Calculated properties

monoclinic Si₇C₃ (space group No. 8), Al_{Si} defect (site 4 of 7), 1 out of 21 by DFT-PBEsol → substitutional energy -0.2 eV